formula	symmetry	case	functional	remark	result	expt.
F₆GaSb	R3̄	-	SevenNet-l3i5 (machine-learned potential)	-	elastic stiffness coefficient c44 35.07 GPa; ν (Hill average) 0.069; polycrystalline longitudinal elastic wave velocity v_l 3.348 km s⁻¹; speed of sound (shear waves, polycrystal) 2.277 km s⁻¹; θ_D from the mean sound velocity 295.5 K	-
CS₁₄	R3̄m	-	G0W0+BSE	-	lowest direct exciton binding energy 1.805 eV; lowest optically allowed excitonic transition energy 3.348 eV	-
zinc blende CdS	F4̄3m	under uniaxial strain of +2% in the [110] direction	DFT-HSE06	-	density 4.681 g/cm^3; average distance from each atom to its closest neighbor 2.551 angstrom; minimum first-shell distance around S 2.551 angstrom; longest S bond length in the first coordination shell 2.557 angstrom; ⟨ε_⊥⟩ -0.714 %	unstrained CdS (cubic, F-43m): density = 4.82 g/cm³
Cu₄NbRu	F4̄3m	-	MS1	-	V/N 12.4 Å³/atom	-
BeCd₃S₄	P4̄3m	-	DFT (LDA)	-	formation energy from the elements -0.78 eV atom⁻¹	-
Al₆Cu	C2/m	at 15 GPa	DFT-r2SCAN	-	mean density of states in a window of roughly ±0.2 eV centred on E_F 0.275 states/eV per atom	-
HgCu5	P4/mmm	-	RPA@r2SCAN	-	formation energy from the elements 0.06 eV atom⁻¹	-
C₁₄H₁₄N₄O₄	P1̄	at 2 GPa	optB86b-vdW	-	calculated minimum direct energy gap 1.573 eV	-
Ag₃F₇Fe	Cmmm	-	WC	doubtful: it includes the strain energy of another functional's geometry	formation energy from the elements -1.37 eV atom⁻¹	-
In₂La₆N	Fm3̄m	-	AM05	doubtful: it includes the strain energy of another functional's geometry	formation energy from the elements -0.58 eV atom⁻¹	-
Al₄NiRh	P3m1	-	MS-B86bl	doubtful	mean density of states in a window of roughly ±0.2 eV centred on E_F 0.426 states/eV per atom	-
Al₂MgO₄	Cmce	-	HSE06+BSE	-	RI at 589 nm (incl. excitons) 1.741	Al2MgO4 (cubic spinel, Fd-3m): refractive index = 1.72 (ceramic)